| Formula | Space group | Method | Volume per atom [A^3/atom] |
|---|---|---|---|
| W3MoGe2Si6 | Pm | DFT (PBEsol) | 13.8 |